Crystal & Method & Remark & Site-to-site jump frequency per path along the second-easiest direction at 25 °C [s⁻¹] & Site-to-site jump frequency per path along the second-easiest direction at 100 °C [s⁻¹] & Site-to-site jump frequency per path along the second-easiest direction at 250 °C [s⁻¹] & Site-to-site jump frequency per path along the second-easiest direction at 400 °C [s⁻¹] \\
\hline
isolated Pb adatom on W(100) & transition-state theory on RPBE with r2SCAN+rVV10's prefactor & the same calculation in r2SCAN+rVV10 missed its lab check on barriers & 0.00083 & 1.1 & 4000 & 380000 \\
one adsorbed Mn atom on the bare (110) surface of GaAs & transition-state theory on rev-vdW-DF2 with r2SCAN+rVV10's prefactor & the same calculation in r2SCAN+rVV10 missed its lab check on barriers & 2.6e-08 & 0.00028 & 11 & 3900 \\
isolated Ge adatom on Cu(110) & transition-state theory on PBEsol with r2SCAN+rVV10's prefactor & the same calculation in r2SCAN+rVV10 missed its lab check on barriers & 5.2e-12 & 3e-07 & 0.083 & 86 \\